Computed values

When a neutral nitrogen vacancy (VN) in Zn2SnGeN4 in I-4 (N-rich) is calculated with r²SCAN, the defect formation energy (no ionic relaxation) is 2.02 eV.

We ran r²SCAN on a neutral bismuth vacancy (VBi) in Gd3BiO7 in P-1 (site 1b at 0 0 0.5, Bi-rich) and found that its defect formation energy (no ionic relaxation) is 11.29 eV and its net moment change is 1 μ_B.

We ran r²SCAN on a neutral oxygen vacancy (VO) in Ba2AlNbO6 in Fm-3m (O-rich) and found that its defect formation energy (no ionic relaxation) is 6.92 eV and its net moment change is 0.0 μ_B.

When a neutral V vacancy in MoPt2-type VPt2 in Immm (V-rich) is calculated with r²SCAN, the defect formation energy (no ionic relaxation) is 3.41 eV and the net moment change is 0.7 μ_B.

We ran r²SCAN on a neutral La vacancy in LaPdIn4 in Cmcm (La-rich) and found that its defect formation energy (no ionic relaxation) is 3.29 eV and its net moment change is 0.0 μ_B.

We ran r²SCAN on a neutral Cu vacancy in YCuO3 in Pbcm (Cu-rich) and found that its defect formation energy (no ionic relaxation) is 5.55 eV and its net moment change is 1 μ_B.

When a neutral gallium vacancy (VGa) in Ti2GaC MAX phase in P6_3/mmc (Ga-rich) is calculated with r²SCAN, the defect formation energy (no ionic relaxation) is 2.93 eV and the net moment change is 0.0 μ_B.

When a neutral phosphorus vacancy (VP) in In3AlP4 in P-43m (P-rich) is calculated with r²SCAN, the defect formation energy (no ionic relaxation) is 3.85 eV and the net moment change is 1 μ_B.